Compound	Space group	System	Theory	Remark	Distance from the F atom to its nearest neighbour, Ti (charge +1) [Å]	Distance from the F atom to its nearest neighbour, Ti (charge -1) [Å]
tetragonal barium metatitanate	P4mm	F_i center	HSE06	the perfect host is probably unstable at 0 K	2.09	1.95